First-principles data

rhombohedral MgPt3Ga3 in R3m was studied in DFT (r2SCAN), where its volumetric mass density equals 12.09 g/cc, its decomposition energy (negative if stable) equals 29 meV atom⁻¹, its cohesive energy (E_coh) equals 4.60 eV atom⁻¹ and its DOS at EF equals 0.19 per eV per atom. Within DFT (PBEsol), orthorhombic Rh6Zn5Ga in Cmmm is found to have an electrical resistivity of a square nanowire 8 nm wide at room temperature of 14.7 μΩ-cm. cubic Laves phase LuCo2 in Fd-3m was studied in DFT (r2SCAN), where its net spin moment equals 0.73 μ_B/atom. NiSeO4 in Cmcm was studied in r2SCAN+DMFT at 600 K with no U on the anions, paramagnetic, at long wavelengths, where its static electronic refractive index (DFT+DMFT) equals 1.91.